DFT results

Formula; Case; Method; Remark; Result
isolated Sn atom on a suspended pristine GaS monolayer; -; RPBE on r2SCAN+rVV10 geometries; "not checked against measurements; assumes that the spin changes freely"; barrier to pass through the sheet from where it lands 1.67 eV
pristine am-InGaZnO4 surface; "C atom (bonded to 3 H and C; 0.9 Å above the adsorbate-free surface's top heavy atom) of intact adsorbed Si(OEt)4, coverage 0.86 per nm²"; r2SCAN+rVV10; "one small patch, and a learned potential made the glass; at best metastable, as a reacted form is lower"; "shortest bond length C-H 1.09 Å; longest bond length C-H 1.10 Å; bond length C-C 1.51 Å"
a-HfO2 (6.7 OH/nm²); "HfCl4 adsorbed on a full inhibitor layer of (dimethylamino)trimethylsilane (bound by SiMe3(NMe2) + H* → SiC3H9* + C2H7N; 2.5 per nm²), less one molecule per cell,, 1.19 nm² cell, gas at 10 Pa"; transition-state theory on rev-vdW-DF2//r2SCAN+rVV10; "not checked against measurements; one patch of a glass that a learned potential made; with estimated vibrations"; log10 of the equilibrium fractional coverage by the intact molecule, ignoring reactions (250 °C) 0.0
the reaction RuOF* → RuF* + O* on Ru(0001); -; r2SCAN+rVV10//rev-vdW-DF2; this method puts whole depositions too far uphill; reaction energy (each species adsorbed separately) -0.90 eV
SiH3 adlayer on the Si-terminated (10-11) surface of hexagonal MoSi2; 1.07 nm² cell; RPBE//rev-vdW-DF2; "not checked against measurements; at best metastable in rev-vdW-DF2"; "mean formation energy per adsorbate (4.7 per nm², against SiH4(g) and H2(g)) 0.01 eV; mean formation energy per adsorbate (5.6 per nm², against SiH4(g) and H2(g)) 0.06 eV; mean formation energy per adsorbate (6.6 per nm², against SiH4(g) and H2(g)) 0.17 eV"
Ni(CH2CHCH2)Cp adsorbed on Ni(111); -; detailed balance with unit sticking on optB88-vdW//rev-vdW-DF2; the same calculation in rev-vdW-DF2 missed its lab check on binding energies; "log10 of the desorption rate constant in s⁻¹ (200 °C) 6.1; log10 of the desorption rate constant in s⁻¹ (300 °C) 7.9; log10 of the desorption rate constant in s⁻¹ (400 °C) 9.2"
polar orthorhombic ZrO2 (space group Pca2_1) with 6.25% of the cations replaced by Al and 6.25% by Ta; stress-free, one quasi-random Zr28Al2Ta2O64 cell; r2SCAN meta-GGA; not checked against measurements; "lattice constant a 5.295 Å; lattice constant b 5.030 Å; lattice constant c 5.070 Å"
Si(100)-2×1 saturated with coadsorbed NH2 and H (one pair per dimer, all NH2 on one side of the row); reaction NH2* + aniline → NHPh* + NH3 (surface group's replacement), 1.18 nm² cell; r2SCAN+rVV10; its k-points omit Γ, so the gap may be too wide; "highest occupied level of the slab (before the step, relative to vacuum) -4.53 eV; lowest unoccupied level of the slab (before the step, relative to vacuum) -3.01 eV; highest occupied level of the slab (after the step, with any gaseous product gone, relative to vacuum) -4.56 eV"
amorphous In-Ga-Zn oxide (In:Ga:Zn = 3:1:2); "H atom (of a hydroxyl; nearest O at 0.970 and 2.47 Å; its O has Zn at 2.02 Å (which has 4 O), In at 2.13 Å (5 O), In at 2.38 Å (5 O)) at interstitial H (charge +1; as a hydroxyl; nearest metals Zn at 2.5 Å, In at 2.5 Å, Zn at 2.7 Å, In at 2.8 Å and Ga at 3.5 Å)"; r2SCAN meta-GGA; "such values missed their lab check, which had only other elements; a learned potential made the glass; includes a lasting rearrangement of the glass"; "quadrupole coupling C_Q of ²H 0.287 MHz; field-gradient asymmetry η 0.05"
gaseous ZnMe(OAc); name: (acetato)(methyl)zinc; ωB97M-V//ωB97X-D3(BJ); not checked against measurements; "vertical ionization energy 10.29 eV; adiabatic ionization energy 9.61 eV"
borophosphosilicate glass with three B and two P to 14 Si (modelled as Si28B6P4O75); reaction B-O + H2O → B-OH + H-O of one molecule with one B-O bond, at one 1.37 Å bond picked as typical, with the attacked B bonded to 3 O, and the leaving O to 1 B and 1 Si at an angle of 138° to the bond, at the transition state; r2SCAN+rVV10; the glass is a bond-switching model; "Bader charge of the attacked B 2.44 e; Bader charge of the leaving O -1.55 e; Bader charge of the molecule's O -1.36 e; Bader charge of the transferred H 0.65 e"
solid Ir(C5Me5)(C6H6); molecular crystal, space group P-1, 4 formula units per primitive cell; rev-vdW-DF2; -; density 1.981 g/cm³
gaseous AlH2(AsH3); name: (arsine)dihydridoaluminium; binary-encounter-Bethe (BEB) theory on Hartree-Fock orbitals with an ωB97M-V threshold; not checked against measurements; "peak total electron-impact ionization cross section 9.89 Å²; electron energy at the peak of the ionization cross section 52 eV"
SiOCH, modeled as methylated amorphous SiO2 with 2.8 Si-CH3 and 1.4 OH per nm²; "reaction O-H* + Hf(NMe2)4 → O-Hf(NMe2)3* + HNMe2 (Hf(NMe2)4 = tetrakis(dimethylamido)hafnium) at a full inhibitor layer of butylphosphonic acid (bound by BuPO3H2 + OH* → PC4H10O3* + H2O; 0.7 per nm²), 1.45 nm² cell"; HSE06-D3(BJ)//r2SCAN+rVV10; "not checked against measurements; one patch of a glass that a learned potential made; the slab may have a lower form; the top may be a constrained point on the way into the layer"; transition-state energy (relative to the separated reactants) -0.43 eV
non-crystalline Si2N2O with functional groups at areal densities of 1.7 nm⁻² (NH2), 3.4 nm⁻² (OH) and 3.4 nm⁻² (NH); etch step (*NH)2(*O)Si(OH) + HF(g) + H2O(g) → (*NH)(*O)SiF(OH) + *NH2 + H2O(g) (HF breaking the Si-N back bond, with H2O as the proton's relay), at the Si that starts bonded to O at 1.62, O at 1.66, N at 1.70 and N at 1.73 Å, whose 1.73 Å bond breaks, 1.18 nm² cell; r2SCAN+rVV10; "not checked against measurements; its edge-sharing tetrahedra may be unusually reactive; one patch of a glass that a learned potential made; one site of one small amorphous model; the surface is metastable, as it has a lower form"; "reaction energy (from the separated reactants to the separated products) -1.21 eV; reaction energy (from the separated reactants to the adsorbed products, before desorption) -1.93 eV; desorption energy of the gaseous product 0.72 eV"
amorphous In-Ga-Zn oxide (In:Ga:Zn = 1:4:1); "H atom (of a hydroxyl; nearest O at 0.970 and 2.42 Å; its O has In at 2.16 Å (which has 6 O), In at 2.45 Å (6 O)) at interstitial H (charge +1; as a hydroxyl; nearest metals In at 2.5 Å, In at 2.7 Å, Ga at 3.0 Å, In at 3.2 Å and In at 3.3 Å)"; LAK on r2SCAN geometries; "such values missed their lab check, which had only other elements; a learned potential made the glass"; "quadrupole coupling C_Q of ²H 0.289 MHz; field-gradient asymmetry η 0.09"
anatase TiO2:Hf (1 Hf_Ti per 16 f.u.); stress-free; r2SCAN+rVV10; "this method missed its lab check; these methods wrongly put other TiO2 phases below rutile"; energy relative to the rutile phase -2.2 meV per formula unit
V_O defect in the interface region of a-HfO2 on a-In2O3; 5.3 Å into the amorphous In2O3 from interface 2, at a site bonded to 4 In, Fermi level at the VBM of amorphous In2O3, against O2 molecules; HSE06 hybrid DFT; "one site in one model; the defect moves or rebonds away from this site; not converged with the cell's size; a lower structure may be missing; not checked against measurements"; formation energy (charge +2) -3.16 eV
AlH3(N(CH3)3) on Al3Ti(110) terminated by aluminum; -; rev-vdW-DF2; this method missed its lab check on binding energies; "harmonic free energy of adsorption at 10 Pa (200 °C) -0.11 eV; harmonic free energy of adsorption at 10 Pa (300 °C) 0.16 eV; harmonic free energy of adsorption at 10 Pa (400 °C) 0.44 eV"
the reaction Ir(Cp)* + O* → Ir(cyclo[CCHCHCHCH])* + OH* on Ir(111); -; rev-vdW-DF2; -; "C-H distance in the transition state (breaking bond) 1.42 Å; H-O distance in the transition state (forming bond) 1.19 Å; magnitude of the transition state's imaginary frequency (rigid slab) 1234 cm-1; net Bader charge on the adsorbate in the transition state -0.42 e; zero-point correction to the forward barrier -0.17 eV"
second transition state in the aqueous cleavage of the B-F bond of [B(OH)3-F]⁻ by water (helped by HF); "3 further explicit waters, etchant at 1 mol/L, dissociative path; at this point: 2 H transfers"; B3LYP-D4/C-PCM; -; "B-F distance (bond to the leaving group) 3.980 Å; magnitude of the imaginary frequency 849 cm-1"
aqueous half-reaction [MoO3F(OH)(H2O)]²⁻ + H⁺ + e⁻ ⇌ [MoOF(OH)4]²⁻; -; r2SCAN-D4/SMD//B3LYP-D4 with 12 explicit outer waters; the method's mean absolute error on like measurements is 0.30 V; standard reduction potential vs SHE -0.31 V
H/Si0.5Ge0.5(100)-(2×1) at a coverage of one H on each dimer atom; "etch step (*Si)SiH3 + *Ge-H → *Si + *Ge + SiH4(g) (SiH4 leaving, with a neighbour's H; once the site has reacted with 2 H2), at the Si that starts bonded to H at 1.48, H at 1.48, H at 1.49 and Si at 2.35 Å, whose 2.35 Å bond breaks, 1.22 nm² cell"; transition-state theory on rev-vdW-DF2//r2SCAN+rVV10; "r2SCAN+rVV10 missed its lab check on barriers; one random arrangement of the alloy"; "log10 of the rate constant of crossing the barrier in s⁻¹ (25 °C) -9.2; log10 of the rate constant of crossing the barrier in s⁻¹ (250 °C) 1.0; log10 of the rate constant of crossing the barrier in s⁻¹ (600 °C) 6.5"
clean W(110) surface; "surface W atom (bonded to 10 W, and to F of the adsorbate; level with the adsorbate-free surface's top heavy atom; one of 4 alike) beside the adsorbed product of the step WF6 → WF5* + F*, coverage 0.88 per nm²"; r2SCAN+rVV10; the product may have lower forms; "shortest bond length W-W 2.70 Å; longest bond length W-W 3.30 Å; bond length W-F (to the adsorbate) 2.10 Å"
a-Al2O3 (7.2 OH/nm²); reaction InMe3 → InC2H6* + CH3* (InMe3 = trimethylindium), 1.11 nm² cell, gas at 10 Pa; transition-state theory on r2SCAN+rVV10; "this method missed its lab check on sticking probabilities; includes a surface proton's move; one patch of a glass that a learned potential made; the slab has a lower form"; "log10 of the prefactor of the reaction from the adsorbed state in s⁻¹ (250 °C) 12.0; log10 of the rate constant of the reaction from the adsorbed state in s⁻¹ (250 °C) 8.7"
free-standing (101) slab of polar orthorhombic (Pca21) ZrO2 with 4 cation layers; polar axis c, bare; r2SCAN+rVV10; "not checked against measurements; the k-mesh can miss a band edge"; "ionisation energy (polarization's positive face) 5.32 eV; ionisation energy (polarization's negative face) 6.30 eV; electron affinity (polarization's positive face) 2.02 eV; electron affinity (polarization's negative face) 2.99 eV; calculated band gap (counting any surface states) 3.30 eV"
amorphous indium gallium zinc oxide with an atomic ratio of In:Ga:Zn = 5:1:3; "In atom (bonded to 6 O; 3.50 Å from the defect) at interstitial H (charge -1; as a hydroxyl; nearest metals Zn at 2.3 Å, Zn at 2.6 Å, Zn at 2.6 Å, In at 2.7 Å and Ga at 3.0 Å)"; r2SCAN meta-GGA; "not checked against measurements; a learned potential made the glass; it may ionize in a larger cell; metals trap two of the electrons, and in HSE06 such forms are almost never as stable as charge +1; without the cell's charged background, about 0.2 eV higher per unit of positive charge; with the core hole its sign may differ"; "initial-state In 1s binding-energy shift (relative to its element's mean in the defect-free film) -0.63 eV; initial-state In 1s binding-energy shift (relative to the same atom without the defect) 0.01 eV"
the reaction cyclo[CH(SiH3)CHCHCHCH]* → cyclo[CH(SiH2)CHCHCHCH]* + H* on Co/Si-terminated CoSi(100); -; rev-vdW-DF2; "the barrier may be too low, as DFT didn't follow the whole path; it probably has a faster way to split"; "Si-H distance in the transition state (breaking bond) 2.35 Å; magnitude of the transition state's imaginary frequency (rigid slab) 396 cm-1; net Bader charge on the adsorbate in the transition state -0.25 e; zero-point correction to the forward barrier -0.06 eV"
the gas-phase dissociation SnF3I⁺ → SnF2I⁺ + F; -; ωB97M-V//ωB97X-D3(BJ); not checked against measurements; dissociation energy at 0 K 2.90 eV
TiO2(101) (anatase, clean surface); ordered monolayer of the carboxylic acid C13H26O2 (R-COOH → RCOO* + H*, R = dodecyl, H* on a surface anion), 3.45 molecules per nm², 2 per cell; r2SCAN+rVV10 on rev-vdW-DF2 geometries; not checked against measurements; reaction energy per molecule (from the uncoated surface and the gas, negative if favourable) -2.34 eV
rutile-type TiO2 with 4 substitutional F on the O sublattice and 1 vacancy on the Ti sublattice per 8-formula-unit cell; lowest arrangement found, stress-free, space group C2/m, the ideal rutile cell's axes a ≤ b; r2SCAN+rVV10; not checked against measurements; "lattice constant a 4.607 Å; lattice constant b 4.607 Å; lattice constant c 2.956 Å; volume per formula unit 31.37 Å³; largest deviation of a cell angle from 90° 0.4 degrees"
Ca-Si co-doped wurtzite AlN with 8.33% Ca and 8.33% Si on the cation sites; (0001) film at +2% biaxial strain, one quasi-random Al40Ca4Si4N48 cell, lowest unconstrained path found for polarization reversal in 48 formula units; r2SCAN meta-GGA; not checked against measurements; switching barrier 71.0 meV per formula unit